{"formula": "RhZn", "sg": "Pm3̄m", "case": "Cᵢ center", "xc": "r2SCAN", "C binding energy (one added atom) [eV]": -1.46, "relaxation volume of one C interstitial [Å3]": 9.8, "change in total magnetic moment of the cell on adding one C atom [μ_B]": 0.00}
{"formula": "Ta₃B₂", "sg": "P4/mbm", "case": "Cᵢ center", "xc": "r2SCAN", "C binding energy (one added atom) [eV]": -1.57, "relaxation volume of one C interstitial [Å3]": 8.5, "change in total magnetic moment of the cell on adding one C atom [μ_B]": 0.00}